Simulation summary

With PBE, we obtain for a neutral silicon vacancy (V_Si) (next to 1 Si and 3 Sn) in trigonal SnSi₂ [P3m1] (24 atoms per supercell) an average outward relaxation of the first-neighbor shell around the defect of -0.215 angstrom and a maximum host-atom displacement of 0.240 angstrom.
With PET-OMAD-S (machine-learned potential), we obtain for a zinc atom occupying an indium lattice site (Zn_In) in rhombohedral ordered In₀.₂₅Ga₀.₂₅Al₀.₅N [R3m] (1 out of 4) a substitution energy E_sub of 0.2 eV.
With PET-OMat-S (machine-learned potential), we obtain for CsRbSnI6 [F-43m] a cell volume per atom of 48 Å³ per atom.
With PET-OMAD-S (machine-learned potential), we obtain for the (100) surface of HfPtGe2 [Pmn21] (7.7 Å film) a surface energy of 1.4 J/m².
Calculations on In2GaS4 [P3m1] with MACE-MPA-0 (machine-learned potential) (remark: doubtful: it includes the strain energy of another functional's geometry) yield a formation energy per atom of -0.5 eV per atom.
With MACE-MPA-0 (machine-learned potential), we obtain for the (11-20) surface of AuCuSn2 [P-6m2] (6.5 Å film) a surface energy of 0.6 J/m².
With HSE06, we obtain for Ti substituting for Y in LiYS2 [R-3m] (25% Ti) a total magnetic moment per cell of 1 μ_B and a maximum atom-resolved spin moment of 0.835 μ_B.
With PBE+D3, we obtain for the (010) surface of GaAlNP [Cm] (3.5 Å film) a conduction band minimum below the vacuum level of 3.1 eV.
Calculations on Cl substituting for F (next to 2 Co and 1 Mn) in MnCoF4 [Cmm2] (1 in 16) with HSEsol yield a theoretical gap between the highest occupied and lowest unoccupied levels of 3.872 eV, a total magnetic moment per cell of 0.000 μ_B and a maximum atom-resolved spin moment of 4.646 μ_B.
Calculations on monoclinic TaNb₂W₃C₅ [Cm] with optB88-vdW yield a cell volume per atom of 12 Å³ per atom.
Calculations on a (101)-oriented surface of tetragonal LuBa₂Cu₃O₆ [P4/mmm] (t_film = 7.2 Å) with PBEsol yield a surface energy of 0.9 J/m².
Calculations on tetragonal WTiO₄ [I4̄m2] with PBE yield a cell volume per atom of 11 Å³ per atom.
Calculations on orthorhombic tridymite (silicon dioxide) [C222₁] with LDA yield a formation energy per atom of -3.0 eV per atom. Experiment gives SiO2 (α-tridymite) a formation enthalpy of -909.06 kJ/mol (298 K).
With PBE, we obtain for a (001)-oriented surface of monoclinic KNiS₂ [C2/c] (t_film = 5.1 Å) a mean nearest-neighbour distance of 2.357 angstrom, a z_max − z_min of the slab's atomic positions of 3.434 angstrom and a minimum atomic pair distance r_min of 2.051 angstrom.
With r²SCAN, we obtain for tetragonal BaPtSi₃ [I4mm] a D(E) averaged from about 0.4 eV below to about 0.4 eV above EF of 0.309 states/eV per atom.
Calculations on W7Ta [P-4m2] with PET-OMAD-S (machine-learned potential) yield a cell volume per atom of 16 Å³ per atom.
With r²SCAN, we obtain for vanadium dioxide(R) a formation energy per atom of -2.7 eV per atom. In experiments on VO2 (P42/mnm), the formation enthalpy is -713 kJ/mol (tetragonal).
Calculations on the (100) surface of ZrO2 [Pca21] (13.3 Å film) with RPBE yield a conduction band minimum below the vacuum level of 3.3 eV. In the lab, ZrO2 (phase not stated) shows an electron affinity of 2.4 eV.
With PET-OMat-S+D3(BJ) (machine-learned potential), we obtain for a sheet of monoclinic Bi₂InSbTe₆ [Cm] (1L) a formation energy per atom of -0.1 eV per atom.
With PBEsol, we obtain for a (110)-oriented surface of tetragonal ordered Sc₀.₅Al₀.₅N [P4/mmm] (t_film = 19.3 Å) an IP of 3.7 eV.
Calculations on a neutral Cs vacancy in Cs2LiGaF6 [P-3m1] (30-atom cell, from the pure elements) with SevenNet-l3i5+D3(BJ) (machine-learned potential) yield a defect formation enthalpy ΔHf of 5.2 eV.
With PBE, we obtain for a (100)-oriented surface of tetragonal LAO [I4/mcm] (t_film = 8.1 Å) a mean nearest-neighbour distance of 1.979 angstrom, a z_max − z_min of the slab's atomic positions of 7.405 angstrom and a minimum atomic pair distance r_min of 1.830 angstrom.
With PBE, we obtain for a (001)-oriented surface of monoclinic TaW₆ [C2/m] (t_film = 14.0 Å) an electron work function of 3.5 eV.
With PBEsol, we obtain for cubic Cu₈O₂SeS [F4̄3m] (remark: doubtful) a direction-averaged optical dielectric constant of 9.025 and a zero-frequency electronic refractive index (directional average) of 3.004.